Crystal	Symmetry	Case	Theory	Defect formation enthalpy ΔHf [eV]
Ca2Pd3AuSi4	P-4m2	point defect Pd(Ca)^{×}, 30-atom cell, μi = μi(pure element)	PET-OMAD-S (machine-learned potential)	2.43